Y4Hf3Si3O18 (Cm) (on the lattice of Y4Hf3Ti3O18) was studied in HSE06, where its computed band gap equals 5.14 eV.